Computed values

[GW (G₀W₀@HSE06)] cubic CdS (F-43m, cubic), -0.75% uniaxial strain along [111]: calculated minimum vertical band gap = 2.478 eV; vs measured: unstrained CdS (zincblende, F-43m): band gap 2.4 eV (300 K, direct)
[LDA] Li2InGaTe4 (I-4, tetragonal): calculated minimum vertical band gap = 1.464 eV
[mBEEF] Sr2AsBr (R-3m, rhombohedral), +1.2% biaxial strain in the (0001) plane: calculated minimum vertical band gap = 2.272 eV
[HSE06] In2AlP2Sb (P3m1, trigonal) (remark: doubtful): calculated minimum vertical band gap = 0.206 eV
[r2SCAN] ordered ZnS0.25Se0.75 (Cm, monoclinic), -1.5% biaxial strain in the (001) plane: calculated minimum vertical band gap = 1.989 eV
[HSE06+D3] 3R-MoS2 (R3m, rhombohedral), +3.6% shear strain between [1-100] and [0001]: calculated minimum vertical band gap = 2.283 eV, strain-induced change in total energy = 1.075 meV atom⁻¹, shear stress component = 0.565 GPa
[GW (G₀W₀@PBE)] CsYHgBr6 (P312, trigonal): calculated minimum vertical band gap = 3.983 eV
[HSE06] CaAg2SeTe (P3m1): calculated minimum vertical band gap = 1.230 eV